Calculations on Zn incorporated on the Mg sublattice in MgSc2Ni in P4/mmm (1 in 8) with DFT (PBEsol) yield an energy of substitution of -0.32 eV.